Calculated properties

We ran DFT-PBEsol on tetragonal CdAg2I4 (space group I-42m) and found that its volume per atom is 36 Å3/atom.
When rhombohedral BaAu3Si (space group R3m) is calculated with DFT-r2SCAN, the volume per atom is 23 Å3/atom.
When Ti5Ir3 (space group P4/mmm) is calculated with DFT-HSE06, the volume per atom is 15 Å3/atom.
When cubic RbTaF3 (space group Pm-3m) is calculated with DFT (LDA), the volume per atom is 15 Å3/atom.
When orthorhombic Mg3MoAs4 (space group Pmn21) is calculated with DFT-r2SCAN, the volume per atom is 26 Å3/atom.
When rhombohedral CdHgSe2 (space group R3m) is calculated with DFT-PBEsol, the volume per atom is 28 Å3/atom.
When Cs2KCuF6 double perovskite (-1.6% equibiaxial strain in (111)) is calculated with WC, the volume per atom is 17 Å3/atom.
We ran SOGGA on cubic Mg7Zn (space group Fm-3m) and found that its volume per atom is 21 Å3/atom.
We ran DFT-r2SCAN on tetragonal TiHf2CN2 (space group I4mm) and found that its volume per atom is 11 Å3/atom.
When orthorhombic LiBaN (space group Pnma) is calculated with PET-OMAD-S+D3(BJ) (machine-learned potential), the volume per atom is 17 Å3/atom.
We ran r2SCAN+SOC on tetragonal Na2CdSnTe4 (space group I-4) and found that its volume per atom is 38 Å3/atom.
We ran DFT-HSE06 on orthorhombic SnGe8C3 (space group Pmm2) and found that its volume per atom is 18 Å3/atom.